Calculations on the gas-phase dissociative ionization e⁻ + MoOClI → MoOI + Cl⁺ + 2 e⁻ with PBE0-D3(BJ)//ωB97X-D3(BJ) (remark: not checked against measurements) yield a thermochemical threshold energy at 0 K of 17.39 eV.
With PBE0-D3(BJ)//ωB97X-D3(BJ), we obtain for the gas-phase dissociative ionization e⁻ + Ir(MeCp)(cod) → Ir(cod) + MeCp⁺ + 2 e⁻ (cod: 1,5-cyclooctadiene) (remark: not checked against measurements; a ground state's spin is unsure) a thermochemical threshold energy at 0 K of 12.81 eV.
With B2GP-PLYP-D3(BJ)//ωB97X-D3(BJ), we obtain for the gas-phase dissociative electron attachment e⁻ + HfF2(NMe2)2 → HfF(NMe2)2⁻ + F (remark: not checked against measurements) a thermochemical threshold energy at 0 K of 6.57 eV.
With r²SCAN-D4//ωB97X-D3(BJ), we obtain for the gas-phase dissociative ionization e⁻ + Te(OH)(OMe) → Te(OMe) + OH⁺ + 2 e⁻ (remark: not checked against measurements) a thermochemical threshold energy at 0 K of 15.76 eV.